At the DFT (PBEsol) level, the band of the O-H stretch of weakly hydrogen-bonded OH bonded to Si (the higher in wavenumber of 2 such; one mode per cell) at the reacting site after the step Zn-O-H* + HfCl4 → Zn-O-HfCl3* + HCl (earlier: ZnMe2 binds at O-H and loses Me as CH4, then H2O replaces the grafted group's Me with OH, releasing CH4) on α-cristobalite SiO$_2$(101) with a single-silanol density of 4.9 nm⁻² (simulation cell of 1.6 nm²) (remark: such values missed their lab check in r2SCAN+rVV10; the product may have lower forms) shows a harmonic wavenumber of 3633 cm^-1.